gas-phase reaction BMe2(O2CH) → BHMe2 + CO2 | ωB97M-V//PBE0-D3(BJ) (remark: not checked against measurements) | ΔH‡_298K for a single step 143.7 kJ mol⁻¹ | one-step free-energy barrier, ΔG‡, at T = 298 K and p = 1 bar 140 kJ mol⁻¹ | one-step free-energy barrier, ΔG‡, at T = 500 K and p = 1 bar 138 kJ mol⁻¹ | one-step free-energy barrier, ΔG‡, at T = 700 K and p = 1 bar 136 kJ mol⁻¹
addition reaction Ta((CH3)3CN)(N(CH3)2)3(g) + H2O(g) → Ta((CH3)3CNH)(N(CH3)2)3(OH)(g) | PW6B95-D3(BJ)//ωB97X-D3(BJ) (remark: not checked against measurements) | activation enthalpy ΔH‡ at 298 K for the singlet pathway from isolated reactants 15.8 kJ mol⁻¹
addition MoOCl3(g) + H2(g) → MoH(OH)Cl3(g) | ωB97M-V//ωB97X-D3(BJ) (remark: not checked against measurements) | H(TS) − H(separated reactants) at 298 K on the doublet (S = 1/2) surface 160.6 kJ mol⁻¹
the gas-phase reaction Ge(vinyl)Cl3 → GeHCl3 + C2H2 | PBE0-D3(BJ) (remark: not checked against measurements) | ΔH‡_298K for a single step 397.3 kJ mol⁻¹ | one-step activation entropy at 298 K and 1 bar -3 J/(mol K)
gas-phase formation of MoH(O)2Br and SiBr(CH3)3 from MoO2Br2 and SiH(CH3)3 via ligand exchange | PBE0-D3(BJ)//ωB97X-D3(BJ) (remark: not checked against measurements) | activation enthalpy ΔH‡ at 298 K for the singlet pathway from isolated reactants 69.1 kJ mol⁻¹
gas-phase formation of TaClF4 and SiH2ClF from TaF5 and SiH2Cl2 via ligand exchange | r2SCAN-D4//ωB97X-D3(BJ) (remark: not checked against measurements) | activation enthalpy ΔH‡ at 298 K for the singlet pathway from isolated reactants 31.4 kJ mol⁻¹
gas-phase reaction SiH2Me2 + HF → SiH2MeF + CH4 | CCSD(T)//PBE0-D3(BJ) (remark: not checked against measurements; the barrier from the reactants' complex may be much higher) | enthalpy of activation, ΔH‡, at T = 298 K for a single step, with separated reactants as the zero of enthalpy 153.4 kJ mol⁻¹
the gas-phase reaction GaH2(vinyl) → GaH + C2H4 | ωB97M(2)//PBE0-D3(BJ) (remark: not checked against measurements) | ΔH‡_298K for a single step 264.5 kJ mol⁻¹
protonolysis reaction TiBr4(g) + HCl(g) → TiBr3Cl(g) + HBr(g) | r2SCAN-D4//ωB97X-D3(BJ) (remark: the same calculation in ωB97M-V missed its lab check on activation energies) | activation enthalpy ΔH‡ at 298 K for the singlet pathway from isolated reactants 39.7 kJ mol⁻¹
gas-phase reaction ZnCl2 + H2S → ZnCl(SH) + HCl | ωB97M-V//PBE0-D3(BJ) (remark: not checked against measurements; the barrier from the reactants' complex may be much higher) | enthalpy of activation, ΔH‡, at T = 298 K for a single step, with separated reactants as the zero of enthalpy 35.0 kJ mol⁻¹ | Gibbs free energy of activation at 298 K and 1 bar (one step, relative to separated reactants) 72 kJ mol⁻¹ | Gibbs free energy of activation at 500 K and 1 bar (one step, relative to separated reactants) 97 kJ mol⁻¹ | Gibbs free energy of activation at 700 K and 1 bar (one step, relative to separated reactants) 122 kJ mol⁻¹
gas-phase reaction Ge(OtBu)4 + NH3 → Ge(NH2)(OtBu)3 + tBuOH | ωB97M(2)//PBE0-D3(BJ) (remark: not checked against measurements; the barrier from the reactants' complex may be much higher) | enthalpy of activation, ΔH‡, at T = 298 K for a single step, with separated reactants as the zero of enthalpy 114.8 kJ mol⁻¹
abstraction reaction SiH3N(CH3)2 + CH3 → SiH3N(CH2)(CH3) + CH4 in the gas phase | ωB97M-V//ωB97X-D3(BJ) (remark: this method missed its lab check on activation energies) | H(TS) − H(separated reactants) at 298 K on the doublet (S = 1/2) surface 36.9 kJ mol⁻¹